Computed values

VNbSe4 (P2_1/c, monoclinic), (0 0 1) surface, 8.6 Å thin film; DFT-PBEsol; γ_surf 0.68 J m-2
corundum-type In2O3 (R-3c), (0001) surface, 9.7 Å film; DFT-PBE; IP 6.49 eV; vs measured: In2O3 (Ia-3): ionisation energy 8.15 eV
LaTi3Si4 (Pm, monoclinic), Sb substitutional on Si (Sb_Si) (site 3 of 4), dopant: Sb, 12.5%; MS2; density of states within about 0.4 eV of the Fermi energy 0.581 states/eV per atom
BaSrHfZrO6 (I-4, tetragonal); DFT-PBE; cell parameter a 5.870 Å; c 8.411 Å; crystallographic density D_x 6.769 g/cm³; average nearest-neighbor distance ⟨d_NN⟩ 2.222 Å; minimum distance between any two atoms 2.093 Å